the study of adsorption in HSE06 (starting from r²SCAN+rVV10's structures) predicts that a (101)-oriented Ag<sub>2</sub>Al<sub>2</sub>TeSe<sub>3</sub> surface (C2, monoclinic) has an adsorption energy of S by HSE06 of 0.26 eV.

the study of adsorption in HSE06 (starting from r²SCAN's structures) predicts that a (10-2)-oriented Na<sub>5</sub>GeAs<sub>3</sub> surface (P2<sub>1</sub>/c, monoclinic) has an adsorption energy of S by HSE06 of -0.81 eV.